{"formula": "TiRh4Al5 intermetallic", "sg": "P4/mmm", "case": "-2.25% biaxial strain in the (001) plane", "xc": "PBEsol", "cell volume per atom [Å3/atom]": 13.5}
{"formula": "Au2CuIn intermetallic", "sg": "P4/mmm", "xc": "r2SCAN", "cell volume per atom [Å3/atom]": 17.0}
{"formula": "CuFeBi", "sg": "P4/nmm", "xc": "r2SCAN", "cell volume per atom [Å3/atom]": 17.6}
{"formula": "Ru2PtNiN (ruthenium platinum nickel nitride)", "sg": "P4/mmm", "case": "at 10 GPa", "xc": "SevenNet-0 (machine-learned potential)", "cell volume per atom [Å3/atom]": 11.9}